{"compound": "Cu3Au-type Ni3Sn", "system": "Y_Sn, site fraction 1/8", "method": "hybrid DFT (HSE06)", "substitution energy [eV]": -0.12}
{"compound": "MgTl2SnS4", "space_group": "I-42m", "system": "Ti_Sn, site fraction 1/4", "method": "DFT-PBEsol", "substitution energy [eV]": -2.39}
{"compound": "Ga6P4AsSb", "space_group": "Pm", "system": "Si substituting for As, 1 in 4", "method": "BEEF-vdW", "remark": "doubtful: it includes the strain energy of another functional's geometry", "substitution energy [eV]": 0.98}
{"compound": "BaMg2Si2", "space_group": "I4/mmm", "system": "K_Ba, site fraction 1/5", "method": "hybrid DFT (HSE06)", "substitution energy [eV]": 1.48}
{"compound": "TaW6Mo", "space_group": "Cmmm", "system": "Pb_Mo, site fraction 1/4", "method": "r2SCAN+rVV10", "substitution energy [eV]": 3.49}
{"compound": "Ti2V2GeSi", "space_group": "P4mm", "system": "W_V, site fraction 1/8", "method": "DFT-PBEsol", "substitution energy [eV]": 0.49}
{"compound": "ScCuGa2", "space_group": "P4/mmm", "system": "Zr_Sc, site fraction 1/8", "method": "DFT (r2SCAN)", "substitution energy [eV]": -0.18}
{"compound": "ZrAu", "space_group": "P4/nmm", "system": "Ag_Au, site fraction 1/16", "method": "hybrid DFT (HSE06)", "remark": "doubtful: it includes the strain energy of another functional's geometry", "substitution energy [eV]": 0.85}
{"compound": "ZrAgZn2", "space_group": "P4/mmm", "system": "Al substituting for Zn, 1 in 16", "method": "hybrid DFT (HSE06)", "substitution energy [eV]": -0.42}
{"compound": "TiCoSi", "space_group": "P-62m", "system": "Ni substituting for Co, 1 in 9", "method": "DFT (LDA)", "remark": "doubtful: it includes the strain energy of another functional's geometry", "substitution energy [eV]": 0.03}
{"compound": "Pd2AgZn", "space_group": "Fm-3m", "system": "Co_Pd, site fraction 1/16", "method": "hybrid DFT (HSE06)", "remark": "doubtful: the run may have ended in a false, metastable or unconverged electronic or spin state", "substitution energy [eV]": 1.69}
{"compound": "Sn3PO4F3", "space_group": "P1", "system": "N substituting for O (1-fold site), 1 in 12", "method": "hybrid DFT (HSE06)", "substitution energy [eV]": 4.47}
{"compound": "α-Y2NCl3", "system": "Br_Cl (3-fold site), site fraction 1/12", "method": "hybrid DFT (HSE06)", "substitution energy [eV]": 0.60}
{"compound": "alpha-calcium fluoride", "system": "Ni_Ca, site fraction 1/8", "method": "r2SCAN+rVV10", "remark": "doubtful: the run may have ended in a false, metastable or unconverged electronic or spin state", "substitution energy [eV]": 8.30}
{"compound": "LiMn3S4F2", "space_group": "P-3m1", "system": "Cl substituting for S (3-fold site), 1 in 12", "method": "hybrid DFT (HSE06)", "remark": "doubtful: it includes the strain energy of another functional's geometry", "substitution energy [eV]": -0.68}
{"compound": "NbSn3S8", "space_group": "P3m1", "system": "I_S (site 3 of 8), site fraction 1/24", "method": "r2SCAN+D3(BJ)", "remark": "doubtful: the cells may differ in a second way, such as a distortion that only some of them made, so their differences needn't come from the stated change", "substitution energy [eV]": 0.88}